| crystal | system | method | remark | result |
|---|---|---|---|---|
| MeNH2 adsorbed on bare Co(0001) | coverage 1.19 × 10¹⁴ cm⁻², molecular state | r²SCAN+rVV10 | this method missed its lab check | adsorption energy (negative if bound) -1.17 eV |
| an isolated pair of neutral Kr and Ta atoms | lowest electronic state found, head-on collision, by centre-of-mass energy | scalar-relativistic CCSD(T) | not checked against measurements; lacks spin-orbit coupling, which matters here | internuclear separation at closest approach for E = 1 eV 2.393 Å; internuclear separation at closest approach for E = 3 eV 2.101 Å; internuclear separation at closest approach for E = 10 eV 1.792 Å; internuclear separation at closest approach for E = 30 eV 1.499 Å; internuclear separation at closest approach for E = 100 eV 1.190 Å |
| α-cristobalite SiO2(101) with 4.9 single silanols per nm² | surface O atom (bonded to Si, and to Hf of the adsorbate; 0.3 Å below the adsorbate-free surface's top heavy atom) beside the adsorbed product of the step O-H* + Hf(NEt2)4 → O-Hf(NEt2)3* + HNEt2, coverage 0.61 per nm² | PBEsol ΔSCF on r²SCAN+rVV10 geometries | its lab check passed, but had no case like this; the product may have lower forms | O 1s binding energy (referenced to the vacuum level of the adsorbate-free surface, calibrated to one measured line) 536.28 eV; O 1s BE shift from the substrate signal -1.66 eV |
| the aqueous equilibrium [Mn(OH)2(H2O)4] ⇌ [Mn(OH)3(H2O)2]⁻ + H2O + H⁺ | - | ωB97M-V/SMD//B3LYP-D4 with 12 explicit outer waters | this method missed its lab check; the method's mean absolute error on like measurements is 1.6 log units | pK_a at 25 °C 12.9; standard reaction free energy ΔG° at 25 °C 73.4 kJ/mol |